Simulation summary

compound	space group	system	method	remark	result
In5Sn	C2/m	+1.5% biaxial strain in the (010) plane	DFT-PBEsol	-	longest distance from In to its first shell of neighbours 3.487 Å; strain normal to the (010) plane -2.106 %
In<sub>3</sub>GaAl<sub>2</sub>Sb<sub>6</sub>	Cm	uniaxially strained by -2.4% along [100]	DFT-PBEsol	-	longest distance from In to its first shell of neighbours 2.794 Å; mean transverse strain 0.620 %
In<sub>2</sub>Al<sub>4</sub>NP<sub>5</sub>	Cm	uniaxially strained by +1.5% along [100]	DFT-r2SCAN	-	longest distance from In to its first shell of neighbours 2.547 Å; mean transverse strain -0.398 %
In3P2As	C222	+1.5% uniaxial strain along [010]	DFT-PBE	-	longest distance from In to its first shell of neighbours 2.661 Å; mean transverse strain -0.499 %
InS	C2/m	+3% biaxial strain parallel to (010)	PBE+D3(BJ)	-	longest distance from In to its first shell of neighbours 2.842 Å; strain normal to the (010) plane -1.766 %
InAu<sub>3</sub>O<sub>2</sub>	Pmma	uniaxially strained by +0.75% along [001]	DFT-r2SCAN	-	longest distance from In to its first shell of neighbours 2.384 Å; mean transverse strain -0.294 %
Ag<sub>2</sub>Cu<sub>3</sub>InSn<sub>2</sub>	Pm	pressurized to 3 GPa	DFT-r2SCAN	-	longest distance from In to its first shell of neighbours 3.078 Å; change in volume -3.151 %
ordered In<sub>0.5</sub>Al<sub>0.5</sub>Se	Cm	uniaxially strained by -2% along [100]	PBE+D3(BJ)	-	longest distance from In to its first shell of neighbours 2.764 Å; mean transverse strain 1.901 %
ScIn2GaN4	Cmmm	-	DFT-PBE	-	longest distance from In to its first shell of neighbours 2.303 Å
InBAsP	Pmn2<sub>1</sub>	-	DFT-PBEsol	-	longest distance from In to its first shell of neighbours 2.622 Å
InGaAlAs<sub>3</sub>	Imm2	-	DFT-PBE	-	longest distance from In to its first shell of neighbours 2.646 Å
ordered In<sub>0.75</sub>Al<sub>0.25</sub>Sb<sub>0.5</sub>As<sub>0.5</sub>	C2	-1.6% biaxial strain parallel to (100)	DFT-r2SCAN	-	longest distance from In to its first shell of neighbours 2.814 Å; strain normal to the (100) plane 1.664 %
ordered Sc<sub>0.25</sub>Al<sub>0.25</sub>In<sub>0.5</sub>N	P2/m	-2% biaxial strain parallel to (001)	DFT-PBE	-	longest distance from In to its first shell of neighbours 2.368 Å; strain normal to the (001) plane 1.082 %
Pt3In3Sn2	Pmm2	-0.5% biaxial strain in the (100) plane	DFT-PBE	doubtful: the k-mesh, or the interpolation on it, may be too coarse	longest distance from In to its first shell of neighbours 3.204 Å; strain normal to the (100) plane 0.538 %
ordered In<sub>0.5</sub>Al<sub>1.5</sub>O<sub>3</sub>	Cm	+1.6% biaxial strain parallel to (001)	DFT-PBEsol	-	longest distance from In to its first shell of neighbours 2.053 Å; strain normal to the (001) plane -1.444 %
In<sub>2</sub>GaAl<sub>3</sub>N<sub>6</sub>	Cm	uniaxially strained by -1.6% along [010]	DFT-PBEsol	-	longest distance from In to its first shell of neighbours 2.164 Å; mean transverse strain 0.419 %
InScN2	Pna21	+1.2% uniaxial strain along [100]	DFT-PBEsol	-	longest distance from In to its first shell of neighbours 2.179 Å; mean transverse strain -0.493 %
In<sub>6</sub>Se<sub>7</sub>	P2<sub>1</sub>/m	uniaxially strained by -1% along [100]	DFT-PBE	-	longest distance from In to its first shell of neighbours 3.560 Å; mean transverse strain 0.337 %
In<sub>6</sub>AlAs<sub>7</sub>	Cm	uniaxially strained by +0.8% along [100]	DFT-r2SCAN	-	longest distance from In to its first shell of neighbours 2.660 Å; mean transverse strain -0.268 %
InGaAlP<sub>3</sub>	Cm	uniaxially strained by -1% along [010]	DFT-PBEsol	-	longest distance from In to its first shell of neighbours 2.543 Å; mean transverse strain 0.257 %
ordered Sc<sub>0.75</sub>Al<sub>0.125</sub>In<sub>0.125</sub>N	P2/m	uniaxially strained by -0.5% along [010]	DFT-PBE	-	longest distance from In to its first shell of neighbours 2.287 Å; mean transverse strain 0.103 %
In<sub>2</sub>GaPSb<sub>2</sub>	Imm2	-	DFT-PBE	-	longest distance from In to its first shell of neighbours 2.867 Å
ordered InTe<sub>0.5</sub>Se<sub>0.5</sub>	Cm	uniaxially strained by -0.8% along [100]	PBE+D3(BJ)	-	longest distance from In to its first shell of neighbours 2.849 Å; mean transverse strain 0.229 %
Ag5CuIn2	Pmm2	+2% uniaxial strain along [010]	DFT-PBE	-	longest distance from In to its first shell of neighbours 3.014 Å; mean transverse strain -0.779 %
InB<sub>3</sub>N<sub>3</sub>Sb	Pmm2	-	PBE+D3(BJ)	-	longest distance from In to its first shell of neighbours 2.250 Å
InAl<sub>5</sub>	P2/m	uniaxially strained by +2.4% along [001]	DFT-PBE	-	longest distance from In to its first shell of neighbours 3.114 Å; mean transverse strain -0.398 %
ordered In<sub>0.25</sub>Ga<sub>0.5</sub>Al<sub>0.25</sub>Sb	Pmm2	uniaxially strained by -1% along [100]	DFT-r2SCAN	-	longest distance from In to its first shell of neighbours 2.800 Å; mean transverse strain 0.234 %
InGa<sub>3</sub>Al<sub>2</sub>N<sub>6</sub>	Cm	uniaxially strained by -1% along [100]	DFT-PBEsol	-	longest distance from In to its first shell of neighbours 2.126 Å; mean transverse strain 0.271 %
ordered In<sub>0.75</sub>Ga<sub>0.25</sub>P	Cm	uniaxially strained by +0.5% along [001]	DFT-r2SCAN	-	longest distance from In to its first shell of neighbours 2.584 Å; mean transverse strain -0.123 %
ordered InP<sub>0.75</sub>As<sub>0.25</sub>	Cm	+0.5% biaxial strain parallel to (010)	DFT-PBEsol	-	longest distance from In to its first shell of neighbours 2.634 Å; strain normal to the (010) plane -0.347 %
Al<sub>5</sub>InAs<sub>3</sub>P<sub>3</sub>	P1	-	DFT-PBEsol	-	longest distance from In to its first shell of neighbours 2.615 Å
ordered In<sub>0.25</sub>Ga<sub>0.75</sub>As<sub>0.5</sub>Sb<sub>0.5</sub>	Cmm2	+2% biaxial strain parallel to (001)	DFT-PBE	-	longest distance from In to its first shell of neighbours 2.807 Å; strain normal to the (001) plane -1.907 %